Task: estimate the rev-vdW-DF2 result for HCl on Al-terminated Al3Ti(110) with 11.4 Cl atoms per nm² preadsorbed (1.4 nm² surface supercell) (remark: this method missed its lab check on clean surfaces; the surface itself rearranges; the layer rearranges into a lower form than its reference; an adsorbed state may be short-lived; the layer has a lower arrangement that the search missed; may include a further rebuilding of the surface).
Answer: binding energy to the surface (negative if bound) -0.26 eV and E_ads − E_ads(clean surface), positive if weaker -0.01 eV

Q: What does ωB97M-V//r2SCAN+rVV10 give for Zr(NEtMe)4 adsorbed on a free monolayer of h-BN (0.74 intact molecules per nm²) (remark: not checked against measurements)?
A: The ΔE_ads (negative means binding) is -0.97 eV.

Q: What does RPBE-D3//r2SCAN+rVV10 give for RuCp2 adsorbed on Ge(111), with one H on each top Ge atom (coverage 0.80 per nm², intact) (remark: not checked against measurements)?
A: The ΔE_ads (negative means binding) is -0.44 eV.

Task: estimate the RPBE//rev-vdW-DF2 result for Sc(MeCp)3 adsorbed on Al/Sc-terminated Al3Sc(111) precovered with 2.5 CH3CH(CH2)CH3 per nm² (2.03 nm² surface supercell) (remark: the same calculation in rev-vdW-DF2 missed its lab check on clean surfaces).
Answer: binding energy to the surface (negative if bound) 0.61 eV and E_ads − E_ads(clean surface), positive if weaker 0.74 eV

Task: estimate the ωB97M-V//r2SCAN+rVV10 result for RuO4 adsorbate on Si(111) with a complete Si–Cl termination layer (0.87 intact molecules per nm²) (remark: not checked against measurements; at best metastable, as a reacted form is lower in r2SCAN+rVV10).
Answer: ΔE_ads (negative means binding) -0.26 eV

Task: estimate the optB88-vdW//rev-vdW-DF2 result for H2O adsorbed on the Si-terminated (011) surface of MnP-type RhSi (axes b < a < c) with 12.6 Si per nm² adsorbed beforehand (1.58 nm² surface supercell) (remark: the same calculation in rev-vdW-DF2 missed its lab check on clean surfaces; the surface itself rearranges; the layer rearranges into a higher form than its reference, and a lower one may exist; the search may have missed a lower arrangement of the layer).
Answer: binding energy to the surface (negative if bound) -0.45 eV and E_ads − E_ads(clean surface), positive if weaker 0.18 eV

Q: What does ωB97M-V//r2SCAN+rVV10 give for CH4 on monoclinic ZrO2(001) after fluorination to 7.5 bridging F per square nanometre (0.93 intact molecules per nm²) (remark: not checked against measurements)?
A: The ΔE_ads (negative means binding) is -0.29 eV.

Task: estimate the r2SCAN+rVV10 result for pyridine adsorbed on bare WC(0001), ending in W (coverage 1.14 per nm², intact) (remark: this method missed its lab check).
Answer: ΔE_ads (negative means binding) -3.03 eV